1. a-InGaZnO4 model prepared by cooling at 3 K/ps, O atom (bonded to 1 In, 1 Ga and 1 Zn; 3.03 Å from the defect) at an O vacancy holding one H (charge -1; as H on metal; the missing O was bonded to 1 In, 1 Ga and 2 Zn; nearest metals Ga at 1.7 Å, Zn at 1.9 Å, In at 2.4 Å, Zn at 2.5 Å and Ga at 3.5 Å): LAK on r2SCAN geometries (remark: such values missed their lab check; a learned potential made the glass; it may ionize in a larger cell; metals trap two of the electrons, and in HSE06 such forms are almost never as stable as charge +1) ¹⁷O NMR quadrupolar coupling parameter C_Q 4.62 MHz